Crystal & Symmetry & Case & Method & Calculated bandgap energy [eV] & expt. \\
\hline
ordered Mg0.5Cd0.25Zn0.25S & #8 & at 3 GPa & HSE06 & 3.40 & - \\
C6H4BrNO & #4 & - & CAM-B3LYP & 5.59 & - \\
Y6UO12 & #148 & - & N12 & 1.75 & - \\
Sc6CuTeSe & P-6 & - & rMS-RPBEl & 0.00 & - \\
Mg6Te5Se & C2/m & -3.6% uniaxial strain along [010] & r²SCAN & 0.81 & - \\
Zn7BeSe7Te & #156 & - & PBEsol & 0.46 & - \\
SrTa2O6 & #162 & - & GLLB-SC & 7.13 & SrTa2O6 (orthorhombic, Pnma): band gap 4.4 eV \\
ordered CuGa0.5Al0.5Se2 & #39 & +1.2% biaxial strain in the (001) plane & HSE06 & 0.83 & unstrained CuGa0.5Al0.5Se2 (alloy): band gap 2.21 eV (single crystal, 10 K, from A exciton series, wavelength-modulated reflectivity) \\
RhPtCuAl6 & #99 & - & rSCAN & 0.00 & - \\
Mn7Ge & #225 & - & LDA & 0.00 & - \\
CrMo2O8 & #164 & on the lattice of WMo2O8 & PBEsol+DMFT & 0.00 & - \\
LaAgTiO4 & P4/nmm & at 9 GPa & AM05 & 1.71 & - \\
Hf3Ta3GeSi2 & #189 & - & HSE06 & 0.00 & - \\
Ba2LuBiO6 & #12 & - & HSE06 & 3.52 & - \\
ZrPt7 & #225 & - & r²SCAN & 0.00 & - \\
BeCu2GeS4 & #82 & - & evGW@r²SCAN & 2.48 & - \\